First-principles data

metal-ferroelectric-metal stack of (001)-oriented P4mm PbZr0.5Ti0.5O3 and Ir(001) electrodes at zero bias, 16 cation planes thick, ending in (Zr,Ti)O2 below and PbO above, ordered alloy, fcc Ir strained to fit the film, abrupt single-domain model, polarized toward the top interface, planes counted from the interface that the polarization points away from | r2SCAN+rVV10 (remark: not checked against measurements) | polar cation–anion off-centring along the film normal in cation layer 1: 0.31 Å | polar cation–anion off-centring along the film normal in cation layer 2: 0.48 Å | polar cation–anion off-centring along the film normal in cation layer 3: 0.37 Å | polar cation–anion off-centring along the film normal in cation layer 4: 0.50 Å | polar cation–anion off-centring along the film normal in cation layer 5: 0.37 Å | polar cation–anion off-centring along the film normal in cation layer 6: 0.50 Å
a shorted capacitor of wurtzite AlN (0001) between Pt(111) electrodes, 8 cation planes thick, fcc Pt strained to fit the film, single domain, with 1/3 F added for each outermost cation at its top interface, polarized toward the top interface, planes counted from the interface that the polarization points away from | r2SCAN+rVV10 (remark: not checked against measurements; an electrode reconstructed) | polar cation–anion off-centring along the film normal in cation layer 1: 0.50 Å | polar cation–anion off-centring along the film normal in cation layer 2: 0.58 Å | polar cation–anion off-centring along the film normal in cation layer 3: 0.58 Å | polar cation–anion off-centring along the film normal in cation layer 4: 0.58 Å | polar cation–anion off-centring along the film normal in cation layer 5: 0.58 Å | polar cation–anion off-centring along the film normal in cation layer 6: 0.58 Å
MFM capacitor of tetragonal (P4mm) KNbO3 (001) with its Co-terminated CoAl(001) top and bottom electrodes shorted, 16 cation planes thick, ending in NbO2 below and KO above, CsCl-type CoAl strained to fit the film, abrupt single-domain model, polarized toward the top interface, reached by spontaneous reversal from the opposite polarity, planes counted from the interface that the polarization points away from | r2SCAN+rVV10 (remark: not checked against measurements) | polar cation–anion off-centring along the film normal in cation layer 1: 0.06 Å | polar cation–anion off-centring along the film normal in cation layer 2: 0.10 Å | polar cation–anion off-centring along the film normal in cation layer 3: 0.13 Å | polar cation–anion off-centring along the film normal in cation layer 4: 0.08 Å | polar cation–anion off-centring along the film normal in cation layer 5: 0.13 Å | polar cation–anion off-centring along the film normal in cation layer 6: 0.08 Å
wurtzite AlN(0001) slab between two RuAl(110) contacts held at equal potential, 8 cation planes thick, CsCl-type RuAl strained to fit the film, abrupt single-domain model, polarized from bottom to top, with one N moved from the film's outermost layer into the electrode at the top interface, one per 83 Å², neutral cell, planes counted from the interface that the polarization points away from | r2SCAN+rVV10 (remark: not checked against measurements; the electrode is strained by up to 6.2%; an electrode reconstructed) | polar cation–anion off-centring along the film normal in cation layer 1: 0.57 Å | polar cation–anion off-centring along the film normal in cation layer 2: 0.58 Å | polar cation–anion off-centring along the film normal in cation layer 3: 0.58 Å | polar cation–anion off-centring along the film normal in cation layer 4: 0.58 Å | polar cation–anion off-centring along the film normal in cation layer 5: 0.58 Å | polar cation–anion off-centring along the film normal in cation layer 6: 0.58 Å
short-circuited SrRuO3(001)/wurtzite GaN(0001)/SrRuO3(001) capacitor with RuO2-terminated electrodes, 8 cation planes thick, cubic perovskite SrRuO3 strained to fit the film, single domain, planes counted from the interface that the polarization points away from | r2SCAN+rVV10 (remark: not checked against measurements; an electrode reconstructed; an interface reacted) | polar cation–anion off-centring along the film normal in cation layer 1: 0.74 Å | polar cation–anion off-centring along the film normal in cation layer 2: 0.61 Å | polar cation–anion off-centring along the film normal in cation layer 3: 0.62 Å | polar cation–anion off-centring along the film normal in cation layer 4: 0.62 Å | polar cation–anion off-centring along the film normal in cation layer 5: 0.62 Å | polar cation–anion off-centring along the film normal in cation layer 6: 0.62 Å
w-AlN(0001) capacitor (Ag(001) electrodes, shorted, V = 0), 8-cation-layer monodomain film, abrupt interfaces, face-centered cubic silver strained to match, polarization pointing from the first layer to the last | r2SCAN+rVV10 (remark: not checked against measurements; the electrode is strained by up to 7.0%; an electrode reconstructed) | polar cation–anion off-centring along the film normal in cation layer 1: 0.53 Å | polar cation–anion off-centring along the film normal in cation layer 2: 0.56 Å | polar cation–anion off-centring along the film normal in cation layer 3: 0.56 Å | polar cation–anion off-centring along the film normal in cation layer 4: 0.56 Å | polar cation–anion off-centring along the film normal in cation layer 5: 0.56 Å | polar cation–anion off-centring along the film normal in cation layer 6: 0.56 Å
short-circuited bottom SrRuO3(001) (SrO-terminated) / tetragonal P4mm BaTiO3(001) / top Ag(001) capacitor, 17 cation planes with TiO2 terminal layers, cubic perovskite SrRuO3 plus fcc Ag taking the film's in-plane lattice constant, abrupt single-domain, P down, numbering from the interface with negative polarization bound charge | r2SCAN+rVV10 (remark: not checked against measurements) | polar cation–anion off-centring along the film normal in cation layer 1: 0.17 Å | polar cation–anion off-centring along the film normal in cation layer 2: 0.09 Å | polar cation–anion off-centring along the film normal in cation layer 3: 0.16 Å | polar cation–anion off-centring along the film normal in cation layer 4: 0.13 Å | polar cation–anion off-centring along the film normal in cation layer 5: 0.15 Å | polar cation–anion off-centring along the film normal in cation layer 6: 0.13 Å
metal-ferroelectric-metal stack of (001)-oriented P4mm PbZr0.5Ti0.5O3 and Cu(001) electrodes at zero bias, 16 cation planes thick, ending in (Zr,Ti)O2 below and PbO above, ordered alloy, fcc Cu strained to fit the film, single domain, polarized away from the top interface, planes counted from the interface that the polarization points away from | r2SCAN+rVV10 (remark: not checked against measurements; an interface reacted) | polar cation–anion off-centring along the film normal in cation layer 1: 0.88 Å | polar cation–anion off-centring along the film normal in cation layer 2: 0.36 Å | polar cation–anion off-centring along the film normal in cation layer 3: 0.44 Å | polar cation–anion off-centring along the film normal in cation layer 4: 0.33 Å | polar cation–anion off-centring along the film normal in cation layer 5: 0.46 Å | polar cation–anion off-centring along the film normal in cation layer 6: 0.34 Å